Computed values

According to rev-vdW-DF2, the band of the antisymmetric C-H stretch of CH2 bonded to two C (mixed with the antisymmetric C-H stretch of CH2 bonded to C and Si; antisymmetric C-H stretch of CH3 bonded to C; one mode per cell) at the reacting site after the step O-H* + O-Si(nPr)Cl2* → (O)2Si(nPr)Cl* + HCl (earlier: Si(nPr)Cl3 binds at O-H and loses Cl as HCl) on amorphous SiO2 surface model (OH coverage = 4.1 nm⁻²) (1.5 nm² per periodic cell) (remark: such values missed their lab check in r2SCAN+rVV10; one small patch, and a learned potential made the glass; the product may have lower forms) has a vibrational frequency in the harmonic approximation of 2980 1/cm.